DFT results

crystal, space group, system, theory, energy of substitution [eV]
MnRh2Al, Fm-3m, "Cr substituting for Mn, 1 in 8", PET-OMat-S (machine-learned potential), 0.56
SrIrZnO5, "C2/c, No. 15", "Cd-on-Zn substitution (Cd_Zn), substitution level 1/4", PET-OMat-S (machine-learned potential), 1.32